DFT results

Compound; Space group; Case; Method; ¹⁷O quadrupolar coupling constant CQ [MHz]; Atomic spin population (Voronoi partitioning) [electrons]
alpha-quartz silica; -; Fe_Si defect, charge -2, spin 2, about C2 symmetry, nucleus: O with 2 Si at 1.60 to 1.61 Å, 3.54 Å from the atom with the most spin, mean of 2 alike; r2SCAN on HSE06 geometries; -5.49; 0.001
monoclinic HfO2; P21/c; Mo on Hf's site, charge +1, spin 1/2, about C1 symmetry, nucleus: O with 1 Mo at 1.93 Å and 2 Hf at 2.13 to 2.21 Å, 1.93 Å from the atom with the most spin; r2SCAN on HSE06 geometries; -2.93; 0.030